DFT results

3C-silicon carbide, silicon self-interstitial (Si_i), 3C polytype, charge +3, spin 1/2, about C3v symmetry, nucleus: Si with 4 C at 1.81 to 2.00 Å and 1 Si at 2.38 Å, 2.38 Å from the atom with the most spin, mean of 3 alike / hybrid DFT (HSE06) (remark: the cell is far too small for this state) / spin-up minus spin-down electron count in the atom's Voronoi cell 0.015 electrons / atomic p spin population ρp (PAW sphere) 0.001 electrons / d-orbital spin population in the atom's PAW sphere 0.003 electrons
monoclinic zirconium dioxide, osmium at the zirconium position (Os_Zr), charge -1, spin 1/2, about C1 symmetry, nucleus: Zr with 7 O at 2.06 to 2.26 Å, 3.19 Å from the atom with the most spin / DD-PBE0 on HSE06 geometries / spin-up minus spin-down electron count in the atom's Voronoi cell 0.000 electrons
zinc-blende gallium(III) phosphide (space group No. 216), tellurium–hydrogen complex (Te_P–H_i), charge +1, spin 1/2, about Cs symmetry, nucleus: P with 1 H at 1.50 Å and 4 Ga at 2.36 to 2.62 Å, 2.62 Å from the atom with the most spin / PBEsol on HSE06 geometries (remark: this charge is never the stable one) / spin-up minus spin-down electron count in the atom's Voronoi cell 0.094 electrons
baddeleyite-type hafnia, strontium–titanium complex (Sr_Hf–Ti_Hf), charge -1, spin 1/2, about C1 symmetry, nucleus: Hf with 7 O at 2.02 to 2.30 Å, 2.13 Å from the atom with the most spin / DD-PBE0 on HSE06 geometries (remark: this charge is never the stable one) / spin-up minus spin-down electron count in the atom's Voronoi cell -0.002 electrons
beta-Si3N4 (space group P63/m), interstitial Ir, charge +2, spin 1/2, about Ci symmetry, nucleus: Si with 4 N at 1.71 to 1.76 Å, 3.51 Å from the atom with the most spin, mean of 2 alike / PBEsol on HSE06 geometries / spin-up minus spin-down electron count in the atom's Voronoi cell 0.004 electrons